First-principles data

Within PBE0-D3(BJ), gaseous Sn(NH2)2(NMe2)2 is found to have a r_min(Sn–N), centre to ligand of 2.018 angstrom, a longest Sn–N coordination distance at the Sn center of 2.028 angstrom, an intrinsic atomic orbital (IAO) charge of the central Sn atom of 1.51 e and a Bader partial charge on the Sn centre of 2.17 e.